cubic ZnSc2O4 (Fd-3m) | AFQMC on cohesion (against r2SCAN) | AFQMC correction to the cohesive energy -0.04 eV/atom
monoclinic CrTiSe4 (P2/m) | r2SCAN | density ρ 5.22 g/cm^3 | energy relative to the most stable decomposition products 30 meV atom⁻¹ | atomization energy per atom 4.01 eV/atom | D(EF) 0.39 per eV per atom
TiV5 (C2/m), (101) surface | r2SCAN | work function Φ 3.74 eV
Sr2VO(AsO4)2 (Cc) | HSE06 | atomic volume 13.1 A^3/atom
rhombohedral Nb3N2 (R-3c) | the RPA on the bulk modulus (on r2SCAN's orbitals) | B_RPA 282 GPa
MgPd4Au4 (I4/mmm) | r2SCAN | density ρ 14.15 g/cm^3 | energy relative to the most stable decomposition products 8 meV atom⁻¹ | D(EF) 0.31 per eV per atom
Sc3HgN (Pm-3m), (110) surface | r2SCAN | surface energy per unit area 1.82 J/m²
orthorhombic SmNiGa4 (Cmcm) | PBEsol | G 52 GPa | Young's modulus 132 GPa
hexagonal ScGaO3 (P6_3/mmc) | r2SCAN | E_form -2.96 eV/atom
tetragonal Nb4Fe4Si7 (I4/mmm) | PBEsol+DMFT at 600 K with a fixed double counting, paramagnetic | DMFT gap in the paramagnetic phase 0.0 eV | DMFT mass enhancement 1.47 | DMFT Sommerfeld coefficient per mole of formula units 48.5 mJ/(mol K²) | largest equal-time local moment ⟨m_z²⟩^(1/2) from dynamical mean-field theory (DMFT) 1.73 Bohr magnetons | long-time μ_loc (DMFT) 0.47 Bohr magnetons
orthorhombic SnGeO4 (Cmmm) | HSE06 | calculated direct band gap 2.97 eV
rhombohedral Nb2VC2 (R-3m) | r2SCAN | bulk modulus B 247 GPa